First-principles data

DFT (PBEsol) predicts that NiAu₂In₄ (space group R3̄m) has a theoretical band gap of 0.00 eV.
r2SCAN meta-GGA predicts that Mg₂Hg₅S₇ (space group R3m) (strained +3% in shear between [0001] and [11̄00]) (remark: without LO-TO splitting) has a highest Γ-point phonon frequency of 376 1/cm.
r2SCAN meta-GGA gives Ga₂GeTe₄ (space group C2/m) (remark: doubtful: this method may have relaxed the cell to another structure than the given one; without LO-TO splitting) a highest Γ-point phonon frequency of 241 1/cm.
DFT (PBEsol) gives WCoGe (space group P6₃mc) (in the unit cell of NbCoGe) a ρ0λ along c of 8.227 10⁻¹⁶ Ω m².
HSE06 hybrid DFT predicts that L12 Ni3Sn (space group Pm-3m) (+1.5% biaxial strain in the (001) plane) (remark: without LO-TO splitting) has a highest Γ-point phonon frequency of 254 1/cm.
PET-MAD-S 1.6 (machine-learned potential) predicts that BeZnSe₂ (space group Pmn2₁) has an average lattice thermal conductivity at room temperature of 18.81 W/(m K) and a lattice thermal conductivity (κxx + κyy + κzz)/3 at room temperature with one isotope per element of 20.33 W/(m K).
DFT-LDA gives Cu₂ZrCl₆ (space group R3) (remark: doubtful: it includes the strain energy of another functional's geometry) a formation energy from the elements of -1.37 eV per atom.
rVV10+SOC predicts that AuCu I (under uniaxial strain of -1% in the [110] direction) has a wavenumber of the lowest-lying optical phonon at the Brillouin zone centre (negative if imaginary) of 131.6 1/cm.
DFT-LDA predicts that ordered Mg₀.₈Cd₀.₂S (space group I4̄m2) has an electron band mass of 0.22 m_e.
DFT (PBEsol) predicts that CdHg₂TeSSe (space group P2₁) has a K0 of 50 GPa.
PET-OMat-S (machine-learned potential) gives MgZrIrIn (space group F-43m) (-1.5% biaxial strain in the (001) plane) a strain energy Es of 2.800 meV per atom and a mean in-plane stress (negative in compression) of -1.578 GPa.
MS-B86bl predicts that VHfS4 (space group P-6m2) (remark: doubtful: it includes the strain energy of another functional's geometry) has a formation energy from the elements of -0.99 eV per atom.
HSE06 hybrid DFT predicts that WTa2Mo3 (space group Cmm2) has a wavenumber of the lowest-lying optical phonon at the Brillouin zone centre (negative if imaginary) of 68.86 1/cm.
r2SCAN meta-GGA gives CdMg4S4Se (space group R3m) (remark: without LO-TO splitting) a highest Γ-point phonon frequency of 396 1/cm.
DFT (PBEsol) predicts that Sc2CuAgSn2S6 (space group Cm) (+1% uniaxial strain along [100]) has a wavenumber of the lowest-lying optical phonon at the Brillouin zone centre (negative if imaginary) of 32.22 1/cm.
SG4 predicts that Rb2CsNbSe4 (space group I-42m) has an electron band mass of 1.09 m_e.